Calculated properties

Within r²SCAN, monoclinic CaGd2B10O19 [C2, No. 5] is found to have a field gradient Vzz (Ca) of -3.81 ×10²¹ V/m², a field gradient's asymmetry (Ca) of 0.24, a quadrupole coupling size (Ca) of 3.75 MHz, a highest NQR line (Ca) of 0.800 MHz, a field gradient Vzz (Gd) of -15.2 ×10²¹ V/m² and a field gradient's asymmetry (Gd) of 0.40.

KInBrCl [P4mm] was studied in r²SCAN+rVV10, where its field gradient Vzz (Cl) equals 3.53 ×10²¹ V/m², its field gradient's asymmetry (Cl) equals 0.00, its quadrupole coupling size (Cl) equals 6.98 MHz and its highest NQR line (Cl) equals 3.49 MHz.

Within r²SCAN, monoclinic Pd5Cu2Au5 [C2/m, No. 12] is found to have a field gradient Vzz (Cu) of -0.50 ×10²¹ V/m², a field gradient's asymmetry (Cu) of 0.08, a quadrupole coupling size (Cu) of 2.64 MHz and a highest NQR line (Cu) of 1.32 MHz.

VF3·3H2O [R3m] was studied in r²SCAN+U+rVV10, where its field gradient Vzz (F) equals 5.71 ×10²¹ V/m² and its field gradient's asymmetry (F) equals 0.50.

Sm3ReO7 [Amm2] was studied in r²SCAN, where its field gradient Vzz (Re) equals -17.9 ×10²¹ V/m², its field gradient's asymmetry (Re) equals 0.18, its quadrupole coupling size (Re) equals 842 MHz and its highest NQR line (Re) equals 251 MHz.

tetragonal CaAgInF6 [P42nm, No. 102] was studied in r²SCAN, where its field gradient Vzz (In) equals 3.76 ×10²¹ V/m², its field gradient's asymmetry (In) equals 0.49, its quadrupole coupling size (In) equals 70.2 MHz and its highest NQR line (In) equals 11.5 MHz.

trigonal Ba3Fe2TiO9 [P-3m1, No. 164] was studied in r²SCAN+U, where its field gradient Vzz (Ti) equals 0.165 ×10²¹ V/m², its field gradient's asymmetry (Ti) equals 0.00, its quadrupole coupling size (Ti) equals 0.983 MHz and its highest NQR line (Ti) equals 0.211 MHz.

Within r²SCAN+rVV10, Sn3Te3Se [P21/m] is found to have a field gradient Vzz (Se) of 1.33 ×10²¹ V/m² and a field gradient's asymmetry (Se) of 0.01.

orthorhombic ErNiGe [Pnma, No. 62] was studied in r²SCAN, where its field gradient Vzz (Ni) equals 3.09 ×10²¹ V/m², its field gradient's asymmetry (Ni) equals 0.76, its quadrupole coupling size (Ni) equals 12.1 MHz, its highest NQR line (Ni) equals 6.61 MHz, its field gradient Vzz (Ge) equals 6.63 ×10²¹ V/m² and its field gradient's asymmetry (Ge) equals 0.27.

Within r²SCAN, aragonite-type EuCO3 is found to have a field gradient Vzz (Eu) of 2.64 ×10²¹ V/m², a field gradient's asymmetry (Eu) of 0.14, a quadrupole coupling size (Eu) of 57.5 MHz, a highest NQR line (Eu) of 17.2 MHz, a field gradient Vzz (C) of 2.88 ×10²¹ V/m² and a field gradient's asymmetry (C) of 0.02.

Within r²SCAN, orthorhombic Ba2ZnSi [Amm2, No. 38] is found to have a field gradient Vzz (Zn) of 9.78 ×10²¹ V/m², a field gradient's asymmetry (Zn) of 0.41, a quadrupole coupling size (Zn) of 28.9 MHz, a highest NQR line (Zn) of 8.39 MHz, a field gradient Vzz (Si) of -1.62 ×10²¹ V/m² and a field gradient's asymmetry (Si) of 0.10.

orthorhombic K2LiAlP2 [Ibam, No. 72] was studied in r²SCAN, where its field gradient Vzz (K) equals -0.67 ×10²¹ V/m², its field gradient's asymmetry (K) equals 0.21, its quadrupole coupling size (K) equals 0.971 MHz, its highest NQR line (K) equals 0.489 MHz, its field gradient Vzz (Li) equals 0.125 ×10²¹ V/m² and its field gradient's asymmetry (Li) equals 0.07.

LiCoAs [P4/nmm] was studied in r²SCAN, where its field gradient Vzz (Li) equals -0.06 ×10²¹ V/m², its field gradient's asymmetry (Li) equals 0.07, its quadrupole coupling size (Li) equals 0.062 MHz, its highest NQR line (Li) equals 0.031 MHz, its field gradient Vzz (Co) equals 0.99 ×10²¹ V/m² and its field gradient's asymmetry (Co) equals 0.64.

monoclinic Mn2Au3 [C2/m, No. 12] was studied in r²SCAN, where its field gradient Vzz (Mn) equals 1.19 ×10²¹ V/m², its field gradient's asymmetry (Mn) equals 0.14, its quadrupole coupling size (Mn) equals 9.52 MHz and its highest NQR line (Mn) equals 2.84 MHz.

rhombohedral K3Sc3SnSe8 [R-3m, No. 166] was studied in r²SCAN+rVV10, where its field gradient Vzz (K) equals -2.02 ×10²¹ V/m², its field gradient's asymmetry (K) equals 0.48, its quadrupole coupling size (K) equals 2.95 MHz, its highest NQR line (K) equals 1.53 MHz, its field gradient Vzz (Sc) equals 0.27 ×10²¹ V/m² and its field gradient's asymmetry (Sc) equals 0.57.

Within r²SCAN+rVV10, triclinic C20H14ClFeNO2 [P-1, No. 2] is found to have a field gradient Vzz (Cl) of 34.4 ×10²¹ V/m², a field gradient's asymmetry (Cl) of 0.13, a quadrupole coupling size (Cl) of 67.9 MHz and a highest NQR line (Cl) of 34.0 MHz.

Within r²SCAN+rVV10, orthorhombic RbPbAlTe3 [Cmcm, No. 63] is found to have a field gradient Vzz (Rb) of 0.32 ×10²¹ V/m², a field gradient's asymmetry (Rb) of 0.22, a quadrupole coupling size (Rb) of 1.05 MHz, a highest NQR line (Rb) of 0.528 MHz, a field gradient Vzz (Pb) of 10.9 ×10²¹ V/m² and a field gradient's asymmetry (Pb) of 0.06.

Within r²SCAN, AgInO(SO4) [C2/c] is found to have a field gradient Vzz (S) of 0.41 ×10²¹ V/m², a field gradient's asymmetry (S) of 0.84, a quadrupole coupling size (S) of 0.689 MHz and a highest NQR line (S) of 0.383 MHz.

Within r²SCAN+rVV10, rhombohedral FrLuSe2 [R-3m, No. 166] is found to have a field gradient Vzz (Fr) of -42.0 ×10²¹ V/m², a field gradient's asymmetry (Fr) of 0.00, a field gradient Vzz (Lu) of 3.19 ×10²¹ V/m², a field gradient's asymmetry (Lu) of 0.00, a quadrupole coupling size (Lu) of 269 MHz and a highest NQR line (Lu) of 57.6 MHz.

Within r²SCAN, orthorhombic Ni3V2S8 [Pbam, No. 55] is found to have a field gradient Vzz (V) of -4.10 ×10²¹ V/m², a field gradient's asymmetry (V) of 0.53, a quadrupole coupling size (V) of 5.16 MHz and a highest NQR line (V) of 1.07 MHz.

Within r²SCAN, Ti3PdPt2Zn2Al [Amm2] is found to have a field gradient Vzz (Pd) of 5.11 ×10²¹ V/m², a field gradient's asymmetry (Pd) of 0.20, a quadrupole coupling size (Pd) of 81.5 MHz, a highest NQR line (Pd) of 24.3 MHz, a field gradient Vzz (Zn) of 4.88 ×10²¹ V/m² and a field gradient's asymmetry (Zn) of 0.21.

Within r²SCAN, orthorhombic La2SnO2S3 [Pnma, No. 62] is found to have a field gradient Vzz (O) of 0.41 ×10²¹ V/m², a field gradient's asymmetry (O) of 0.18, a quadrupole coupling size (O) of 0.255 MHz and a highest NQR line (O) of 0.076 MHz.

hexagonal Rh2BiSb [P-6m2, No. 187] was studied in r²SCAN, where its field gradient Vzz (Rh) equals -3.77 ×10²¹ V/m², its field gradient's asymmetry (Rh) equals 0.00, its field gradient Vzz (Bi) equals 24.3 ×10²¹ V/m², its field gradient's asymmetry (Bi) equals 0.00, its quadrupole coupling size (Bi) equals 248 MHz and its highest NQR line (Bi) equals 41.3 MHz.

monoclinic TaNi2Te2Se [P21/m, No. 11] was studied in r²SCAN+rVV10, where its field gradient Vzz (Ta) equals -13.2 ×10²¹ V/m², its field gradient's asymmetry (Ta) equals 0.22, its quadrupole coupling size (Ta) equals 1010 MHz, its highest NQR line (Ta) equals 215 MHz, its field gradient Vzz (Se) equals 12.4 ×10²¹ V/m² and its field gradient's asymmetry (Se) equals 0.14.

CoNiGe [Pnma] was studied in r²SCAN, where its field gradient Vzz (Co) equals 2.83 ×10²¹ V/m², its field gradient's asymmetry (Co) equals 0.86, its quadrupole coupling size (Co) equals 28.8 MHz, its highest NQR line (Co) equals 5.68 MHz, its field gradient Vzz (Ni) equals -1.96 ×10²¹ V/m² and its field gradient's asymmetry (Ni) equals 0.85.

orthorhombic LaCuNb2O7Cl [Pbam, No. 55] was studied in r²SCAN+U, where its field gradient Vzz (Cl) equals -15.3 ×10²¹ V/m², its field gradient's asymmetry (Cl) equals 0.49, its quadrupole coupling size (Cl) equals 30.3 MHz and its highest NQR line (Cl) equals 15.7 MHz.

Within r²SCAN, monoclinic CrV2Te4 [Cm, No. 8] is found to have a field gradient Vzz (Cr) of -0.90 ×10²¹ V/m², a field gradient's asymmetry (Cr) of 0.13, a quadrupole coupling size (Cr) of 3.28 MHz and a highest NQR line (Cr) of 1.64 MHz.

Within r²SCAN+rVV10, Zr(HPO4)2·H2O [P21/c] is found to have a field gradient Vzz (Zr) of -0.49 ×10²¹ V/m², a field gradient's asymmetry (Zr) of 0.95, a quadrupole coupling size (Zr) of 2.06 MHz and a highest NQR line (Zr) of 0.551 MHz.

tetragonal SrRu2Sn2B [P4/mmm, No. 123] was studied in r²SCAN, where its field gradient Vzz (Sr) equals -1.79 ×10²¹ V/m², its field gradient's asymmetry (Sr) equals 0.00, its quadrupole coupling size (Sr) equals 13.2 MHz, its highest NQR line (Sr) equals 2.20 MHz, its field gradient Vzz (Ru) equals 4.41 ×10²¹ V/m² and its field gradient's asymmetry (Ru) equals 0.51.

Within r²SCAN, orthorhombic La4SiO8 [Pnma, No. 62] is found to have a field gradient Vzz (Si) of 1.09 ×10²¹ V/m² and a field gradient's asymmetry (Si) of 0.17.

Within r²SCAN+rVV10, monoclinic K6GaBi3 [P21/m, No. 11] is found to have a field gradient Vzz (Ga) of 11.9 ×10²¹ V/m², a field gradient's asymmetry (Ga) of 0.22, a quadrupole coupling size (Ga) of 49.2 MHz and a highest NQR line (Ga) of 24.8 MHz.

K2MoO3(C2O4)·H2O [P21/c] was studied in r²SCAN+U+rVV10, where its field gradient Vzz (Mo) equals 6.64 ×10²¹ V/m², its field gradient's asymmetry (Mo) equals 0.01, its quadrupole coupling size (Mo) equals 3.53 MHz and its highest NQR line (Mo) equals 1.06 MHz.